DFT results

Ta₂MoCO₂ (Pm) was studied in PBEsol+DMFT, where its long-time d-shell moment in the paramagnet (maximum over sites) equals 0.349 μ_B, its maximum equal-time d-shell moment equals 1.753 μ_B and its ratio of the quasiparticle effective mass to the band mass equals 1.268.
Within PBEsol+DMFT, La₂Co₄Ge₃As (Amm2) is found to have a long-time d-shell moment in the paramagnet (maximum over sites) of 0.463 μ_B, a maximum equal-time d-shell moment of 1.455 μ_B and a ratio of the quasiparticle effective mass to the band mass of 1.801.